Within rMS-RPBEl, a neutral vacancy on the Se sublattice (V(Se)) (next to 3 Cd and 3 Mg) in MgCd2Sn2Se5 (magnesium cadmium tin selenide) (Cm, #8) (30 atoms per supercell, pure elements as reference) (remark: doubtful: it includes the strain energy of another functional's geometry) is found to have a formation energy of 2.23 eV.
The (110) surface of Au2Ag7Ga2 (C2/m) (9.3 Å film) was studied in OFR2, where its density of states within about 0.2 eV of the Fermi level equals 0.354 states/eV per atom.
Ni substituting for Co (site 5 of 7) in CoCu (P3m1) (14.3% Ni) was studied in HSE06 (remark: doubtful: the cell isn't fully relaxed), where its density of states within about 0.4 eV of the Fermi level equals 0.326 states/eV per atom, its spin polarisation near the Fermi level equals -28.92 %, its net spin moment of the cell equals 12.98 μB and its largest spin moment on one atom equals 2.159 μB.
Within HSE12s, Rb2KAs (P63/mmc) is found to have a calculated smallest direct gap of 0.555 eV.
A (11-20) slab of Ti-Ta-Ru-Cu compound Ti2Ta2Ru3Cu (R3m, #160) (d_slab = 6.6 Å) was studied in HSE06 (remark: doubtful: it includes the strain energy of another functional's geometry), where its surface energy equals 2.41 J/m².
Within MS-B86bl, a neutral Ni-on-Ca antisite in CaLaNi4In2 (Pmm2) (32-atom cell) is found to have a density of states within about 0.4 eV of the Fermi level of 0.781 states/eV per atom.
Within PBEsol, Ga5P2As2Sb (Cm, #8) is found to have a mean electron effective mass of 0.05 electron masses.
Within r²SCAN, the (10-11) surface of Mg6Pt2Ag (P-3m1) (7.2 Å film) is found to have a work function of 3.50 eV.
Within BEEF-vdW, a (101) film of BaCo2N2 (barium cobalt nitride) (about 8 Å thick, orientation given in the ordered crystal's axes, with zinc in place of the outermost cobalt) is found to have a density of states within about 0.2 eV of the Fermi level of 0.388 states/eV per atom, a spin polarisation near the Fermi level of -7.08 % and a largest spin moment on one atom of 0.365 μB.
A neutral O vacancy (next to 2 Fe) in BaLa4FeCu4O13 (P4/m) (46-atom cell) was studied in r²SCAN, where its density of states within about 0.4 eV of the Fermi level equals 0.178 states/eV per atom, its spin polarisation near the Fermi level equals -22.00 % and its largest spin moment on one atom equals 3.442 μB.
Within r²SCAN, the neutral Cu interstitial (Cu(i)) in In4P2AsSb (Cm, #8) (32 atoms per supercell, pure elements as reference) (remark: doubtful) is found to have a formation energy of 1.64 eV.
RuCo2Ni3Al6 (Pmm2) was studied in PBEsol+SOC, where its net magnetic moment equals 0.06 μB per atom.